{"compound": "TaV2Ge2", "space_group": "P4/mbm, No. 127", "system": "ε_[100] = -1%, uniaxial", "method": "DFT-LDA", "volume [Å³ per atom]": 14}
{"compound": "MnNiAg6", "space_group": "I4/mmm, No. 139", "system": "at 12 GPa", "method": "PET-OMat-S (machine-learned potential)", "volume [Å³ per atom]": 15}
{"compound": "Ga2Al2BAs5", "space_group": "R3m", "method": "PET-OMAD-S (machine-learned potential)", "volume [Å³ per atom]": 21}
{"compound": "Mo4GeC2P", "space_group": "P-6m2, No. 187", "method": "r2SCAN meta-GGA", "volume [Å³ per atom]": 13}